RbTl2USe4 (space group P2/m, No. 10) by r2SCAN+rVV10 -> U-projected spin moment magnitude from a calculation with spin-orbit coupling 1.29 Bohr magnetons
CsLa(SeO3)2 (space group C2/c, No. 15) by r²SCAN -> magnitude of the La quadrupole coupling constant 42.6 MHz, highest ν_NQR(La) 8.39 MHz, Vzz(Se) -34.9 ×10²¹ V/m², asymmetry parameter η of the Se EFG tensor 0.18
AcInO3 (space group Pnma, No. 62) by r²SCAN -> formation energy per atom -2.8 eV per atom
AlSbO3 (space group P2_12_12_1, No. 19) by r2SCAN+rVV10 -> elastic stiffness C44 15.7 GPa, elastic stiffness C55 32.1 GPa, elastic stiffness C66 29.9 GPa